{"compound": "a Si vacancy with added 4 H near the interface of SiO2 on Si(001) (model 2)", "system": "2.7 Å into the Si from interface 1", "method": "DFT-HSE06", "remark": "one site in one model; includes a wider rearrangement of the stack; not checked against measurements", "binding energy (positive if bound) relative to 4 free H atoms (charge 0 before and after) [eV]": 10.82, "binding energy (positive if bound) relative to 4 free H atoms (Fermi level at the VBM of Si) [eV]": 10.74, "binding energy (positive if bound) relative to 4 free H atoms (Fermi level at mid-gap of Si) [eV]": 10.82, "binding energy (positive if bound) relative to 4 free H atoms (Fermi level at the CBM of Si) [eV]": 10.33}